{"formula": "diffusion of the pair of substitutional P and a vacancy on Si sites along the Σ11 (113)[1-10] symmetric tilt grain boundary in fluorite NiSi2", "xc": "GGA-PBEsol", "remark": "not checked against measurements", "segregation energy from the same defect in bulk NiSi2 (negative if bound) [eV]": -0.85}